According to EAM (force field), triclinic TaTiW₈ (space group P1̄) has a transverse elastic wave velocity in the polycrystal of 2.737 km/s and a Debye temperature derived from elastic moduli of 359.0 K.

According to SevenNet-l3i5 (machine-learned potential), tetragonal NiPtAl₂ (space group P4/mmm) ([001] axis strained uniaxially by -1.6%) (remark: doubtful: it relaxed to a cell whose proportions differ from the given one's by over 8%) has an E_strain of 0.901 meV/atom and a σ (uniaxial, tension positive) of -1.280 GPa.

According to PBEsol, monoclinic RuGe₂ (space group C2/m) ([100] axis strained uniaxially by -0.5%) has a lowest zone-center optical phonon frequency (negative if imaginary) of 120.7 cm-1.

According to SevenNet-0 (machine-learned potential), orthorhombic HfFe₅ (space group Cmmm) (remark: doubtful: it relaxed to a cell whose proportions differ from the given one's by over 8%; without LO-TO splitting) has an ω_max(Γ) of 230 cm-1.